[r²SCAN] PbGeSi (No. 164), -2.4% (0001) biaxial strain: calculated band gap = 0.00 eV
[vdW-DF-cx] Au2Lu (No. 191), +3.6% uniaxial deformation along [0001]: volume = 20.5 Å³/atom
[GGA-PBEsol] Hf2MgN (No. 12) (remark: doubtful: it relaxed to a cell whose proportions differ from the given one's by over 8%): volume = 16.8 Å³/atom
[rVV10] MoNi2S2Se4 (No. 156), cell parameters taken from V2MoS2Se4: reflectance at 589 nm = 39.32 %, refractive index at 589 nm = 3.305, extinction coefficient at 589 nm = 1.804, refractive index at 193 nm = 1.545, extinction coefficient at 193 nm = 1.329
[r²SCAN] BeNaKGeF6 (No. 146) (remark: doubtful): hole mass (harmonic mean over directions) = 7.437 m_e
[HSE] Al2MgO4 (No. 64): calculated smallest direct gap = 5.388 eV
[r²SCAN] In2Sc2As3F3 (No. 5): density = 4.549 g/cm³, mean distance to the nearest neighbour = 2.311 Å, lattice constant a = 11.80 Å, lattice constant b = 6.056 Å, lattice constant c = 7.063 Å, β of the conventional cell = 119.6 °
[r²SCAN] TaNb3C3 (No. 160): density of states within about 0.2 eV of the Fermi level = 0.358 states/eV per atom